DFT results

[harmonic transition-state theory on RPBE//rev-vdW-DF2] the reaction CH2CHCHCO* + O* → CHCHCHCO* + OH* on Ru(0001): log10 of the forward rate constant in s⁻¹ (200 °C, per site at unit coverages) = -3.8, log10 of the forward rate constant in s⁻¹ (300 °C, per site at unit coverages) = -0.8, log10 of the forward rate constant in s⁻¹ (400 °C, per site at unit coverages) = 1.3, log10 of the backward rate constant in s⁻¹ (300 °C, per site at unit coverages) = 2.3
[harmonic transition-state theory on optB88-vdW//rev-vdW-DF2] the reaction MoCp2* → Mo(Cp)* + (Cp)* on Mo(111) (remark: the same calculation in rev-vdW-DF2 missed its lab check on barriers): log10 of the forward rate constant in s⁻¹ (200 °C) = 8.0, log10 of the forward rate constant in s⁻¹ (300 °C) = 8.8, log10 of the forward rate constant in s⁻¹ (400 °C) = 9.5, log10 of the backward rate constant in s⁻¹ (300 °C, per site at unit coverages) = 1.9